Within ωB97M-V/C-PCM//B3LYP-D4, the aqueous cleavage of the B-O bond of B(OH)2-OSi(OH)3 (a cluster model of borosilicate glass) by OH⁻ (1 further explicit water, etchant at 1 mol/L, associative path) (remark: this method missed its lab check; with so few waters the barrier may be far off) is found to have a Gibbs energy barrier at 25 °C (largest rise from the reactants or any minimum reached first) of 51.5 kJ/mol and a log10 of the Eyring rate per bond in s⁻¹ (25 °C, 1 mol/L of etchant) of 3.8.